DFT results

CuAuSe4 (P21/m), (10-1) surface, ending in Se over 2 Se, from the bulk band edges / DFT (r2SCAN) / valence band maximum below the vacuum level: 5.16 eV
C$_{12}$H$_6$KN$_4$O$_2$S (001) (No. 11), top layer H, then H and C / r2SCAN+rVV10 / outward displacement of the outermost H atoms relative to the slab centre: -0.05 Å
FeCo7 (Fmmm), neutral Fe vacancy, Fe-rich / DFT (r2SCAN) / defect formation energy: 1.91 eV
ZnYPO (No. 166), Li incorporated on the Zn sublattice (LiZn) / DD-RSH-CAM / (−/0) acceptor level above the valence band: 0.02 eV / (−/0) acceptor level below the conduction band: 2.26 eV
tetragonal spinel zinc manganese oxide / r2SCAN+U / Mn–O nearest-neighbor distance: 1.93 Å / Zn–O nearest-neighbor distance: 1.97 Å
Mo$_{1.5}$Cr$_{1.5}$Ge (No. 223), random mixed crystal / DFT (r2SCAN) / mean absolute spin magnetic moment within Mo atomic spheres: 0.18 μ_B / mean absolute spin magnetic moment within Cr atomic spheres: 1.97 μ_B
m-hafnium(IV) oxide, Nb incorporated on the Hf sublattice paired with Zr incorporated on the Hf sublattice (NbHf–ZrHf) / DFT (r2SCAN) / (0/+) donor level above the valence band: 3.16 eV / (−/0) acceptor level above the valence band: 3.74 eV
Cu$_2$CdSnSeS$_3$ (No. 121), random mixed crystal / hybrid DFT (HSE06) / calculated E$_g$ (with SOC): 0.95 eV / calculated bandgap bowing coefficient b: 0.02 eV
CaB$_2$C$_2$ (No. 140), La incorporated on the Ca sublattice (LaCa), in the growth that favours it most / r2SCAN with HSE06 band edges / formation energy at the VBM for charge state +1: -0.83 eV / formation energy at the VBM for charge state 0: 0.14 eV
Ga$_2$MgGeN$_4$ (No. 121), Li incorporated on the Mg sublattice (LiMg) / r2SCAN with HSE06 band edges (remark: further charges may be stable) / emission linewidth at room temperature for electron capture by the 0 charge state: 0.53 eV
ordered Mg$_{0.2}$Cd$_{0.8}$S (No. 160), neutral Mg vacancy defect (VMg), Mg-rich / r2SCAN+rVV10 / total magnetic moment change ΔM: 0.0 μ_B
rhombohedral aluminium trifluoride, interstitial Fe (Fe$_\text{i}$) / hybrid DFT (HSE06) / emission linewidth at room temperature for hole capture by the +1 charge state: 0.80 eV
hexagonal lanthanum sesquioxide (No. 164), Mg incorporated on the La sublattice (MgLa) / DD-RSH-CAM (remark: further charges may be stable) / (+/2+) double donor level above the valence band: 1.59 eV / (+/2+) double donor level below the conduction band: 4.71 eV / (−/+) transition level above the valence band: 2.14 eV / (−/+) transition level below the conduction band: 4.16 eV
La2MoO5 (I4/m) / r2SCAN+U / formation energy relative to the convex hull: 97 meV atom⁻¹ / density ρ: 6.18 g/cm³
TiTa4W3 (Pmmm), (011) surface, ending in half a plane of TiTa over TaW / DFT (r2SCAN) / average surface energy: 3.10 J/m^2 / mean tensile surface stress averaged over in-plane directions: 2.4 N/m
alpha-aluminum(III) oxide (No. 167), C incorporated on the Al sublattice paired with N incorporated on the O sublattice (CAl–NO) / hybrid DFT (HSE06) / association energy for E$_F$ = E$_v$ + E$_g$/2 (energy cost of separating the pair): 2.96 eV / association energy for neutral defects (energy cost of separating the pair): 4.78 eV
C (carbon) (No. 227), Mg at a substitutional site paired with interstitial C (Mg$_\text{C}$–C$_\text{i}$) / DFT (r2SCAN) / association energy for (Mg$_\text{C}$-C$_\text{i}$)$^{-}$ from Mg$_\text{C}^{-}$ + C$_\text{i}^{0}$ (energy cost of separating the pair): 3.91 eV / association energy for (Mg$_\text{C}$-C$_\text{i}$)$^{2-}$ from Mg$_\text{C}^{2-}$ + C$_\text{i}^{0}$ (energy cost of separating the pair): 2.45 eV
RuMnYGe$_2$ (001) (No. 119), top layer half a plane of Y, then Ge / DFT (r2SCAN) / workfunction: 2.74 eV
Zr5Sn3N (P63/mcm), (10-10) surface, ending in Sn over Zr / DFT (r2SCAN) / workfunction: 4.21 eV
InSb$_2$S$_4$Cl (No. 12), In on the Sb site (InSb), site 4i at 0.45 0 0.22 / DD-RSH-CAM (remark: further charges may be stable) / (2−/0) transition level above the valence band: 1.64 eV / (2−/0) transition level below the conduction band: 0.67 eV
WTi$_3$ (111) (No. 225), top layer Ti, then Ti and W / DFT (r2SCAN) / workfunction: 3.52 eV
wadeite (ZrK$_2$Si$_3$O$_9$), P incorporated on the Si sublattice (PSi), in the growth that favours it most / r2SCAN with HSE06 band edges (remark: further charges may be stable) / formation energy at the VBM for charge state +1: -3.54 eV / formation energy at the VBM for charge state 0: 1.69 eV / formation energy at the VBM for charge state -1: 7.09 eV
ZnTmCsTe$_3$ (010) (No. 63), top layer Cs, then 2 Te / r2SCAN+rVV10 / outward displacement of the outermost Cs atoms relative to the slab centre: -0.37 Å
Ca7NbSi2N9 (P21/m), (010) surface, ending in Ca over 2 Ca / DFT (r2SCAN) / calculated surface gap: 1.66 eV
LaFe4Sb12 (Im-3), (110) surface, ending in half a plane of Sb over Sb / DFT (r2SCAN) / workfunction: 4.78 eV
Mo$_6$HgS$_8$ Chevrel phase (10$\bar{1}$1), top layer half a plane of Hg, then S / DFT (r2SCAN) / outward displacement of the outermost Hg atoms relative to the slab centre: 0.96 Å
ordered ZnTe$_{0.5}$S$_{0.5}$ (No. 8), S on the Zn site (SZn), site 2a at 0.23 0 0.75 / hybrid DFT (HSE06) / (0/+) donor level above the valence band: 0.18 eV / (0/+) donor level below the conduction band: 1.92 eV / (2−/0) transition level above the valence band: 1.18 eV / (2−/0) transition level below the conduction band: 0.92 eV
SnSr$_2$BaO (110) (No. 123), top layer half a plane of Sr, then BaSnO / r2SCAN+rVV10 / outward displacement of the outermost Sr atoms relative to the slab centre: -0.52 Å
RuSbTe (010) (No. 4), top layer Te, then Ru, from the bulk band edges / DFT (r2SCAN) / valence band maximum below the vacuum level: 5.00 eV
CaGa$_2$Se$_4$ (calcium selenogallate) (No. 97), Ni incorporated on the Ga sublattice (NiGa), in the growth that favours it most / r2SCAN+rVV10 with HSE06 band edges / formation energy ΔE$_f$ with the Fermi level at the center of the bandgap: 0.88 eV
romarchite (tin(II) oxide), Ga incorporated on the Sn sublattice paired with N incorporated on the O sublattice (GaSn–NO) / hybrid DFT (HSE06) / association energy for (Ga$_\text{Sn}$-N$_\text{O}$)$^{0}$ from Ga$_\text{Sn}^{+}$ + N$_\text{O}^{-}$ (energy cost of separating the pair): 0.49 eV / association energy for (Ga$_\text{Sn}$-N$_\text{O}$)$^{2-}$ from Ga$_\text{Sn}^{-}$ + N$_\text{O}^{-}$ (energy cost of separating the pair): -0.30 eV
InS (indium(II) sulfide) (No. 160), interstitial H (H$_\text{i}$), in the growth that favours it most / r2SCAN+rVV10 with HSE06 band edges / formation energy at the VBM for charge state +1: 0.62 eV / formation energy at the VBM for charge state 0: 2.20 eV / formation energy at the VBM for charge state -1: 2.90 eV